Compound	Space group	Functional	Result
Pd3Au3Sn2	Pmm2	r²SCAN	lattice constant a 4.695 Å; lattice constant b 5.958 Å; lattice constant c 4.980 Å; density 13.68 g/cm³; mean distance to the nearest neighbour 2.836 Å; shortest distance from Pd to its first shell of neighbours 2.832 Å
In2Ga2SSe3	P3m1	PBE+D3(BJ)	lattice constant a 3.852 Å; lattice constant c 16.24 Å; density 5.078 g/cm³; mean distance to the nearest neighbour 2.536 Å